Computed values

wurtzite GaN (space group P63mc), Ge on N's site, charge +2, spin 3/2, about C3v symmetry, nucleus: N with 4 Ga at 1.90 to 1.97 Å, 3.2 Å from the atom with the most spin, mean of 3 alike / r2SCAN on HSE06 geometries (remark: in a test radical the isotropic part was over 25% off the all-electron value) / ¹⁴N isotropic hyperfine coupling constant: 4.44 MHz / nitrogen-14 anisotropic hyperfine parameter (A∥ − a)/2: 1.69 MHz
β-silicon nitride, B_Si–C_Si center, charge 0, spin 1/2, about C1 symmetry, nucleus: N with 3 Si at 1.74 to 1.75 Å, 2.76 Å from the atom with the most spin / PBEsol on HSE06 geometries / ¹⁴N isotropic hyperfine coupling constant: 5.34 MHz / nitrogen-14 anisotropic hyperfine parameter (A∥ − a)/2: 4.93 MHz / ¹⁴N quadrupole coupling constant e²qQ/h: -1.59 MHz / ∫(ρ↑ − ρ↓) dV over the atom's Voronoi cell: 0.092 electrons
sinoite (disilicon dinitride oxide), N_O–H_i center, charge -1, spin 1/2, about Cs symmetry, nucleus: N with 3 Si at 1.71 to 1.76 Å, 1.76 Å from the atom with the most spin, mean of 2 alike / PBEsol on HSE06 geometries (remark: this charge is never the stable one) / ¹⁴N isotropic hyperfine coupling constant: 32.6 MHz / nitrogen-14 anisotropic hyperfine parameter (A∥ − a)/2: 0.79 MHz / ¹⁴N quadrupole coupling constant e²qQ/h: -2.06 MHz / ∫(ρ↑ − ρ↓) dV over the atom's Voronoi cell: 0.041 electrons
wurtzite aluminum nitride (space group P63mc, No. 186), V_N–H_i center, charge -1, spin 1/2, about C1 symmetry, nucleus: N with 4 Al at 1.87 to 1.90 Å, 1.9 Å from the atom with the most spin / HSE06 / ¹⁴N isotropic hyperfine coupling constant: 25.8 MHz / nitrogen-14 anisotropic hyperfine parameter (A∥ − a)/2: 2.53 MHz / ¹⁴N quadrupole coupling constant e²qQ/h: -0.14 MHz / EFG asymmetry (V_xx − V_yy)/V_zz: 0.64 / ∫(ρ↑ − ρ↓) dV over the atom's Voronoi cell: 0.058 electrons / spin-up minus spin-down s occupation in the atom's PAW sphere: 0.009 electrons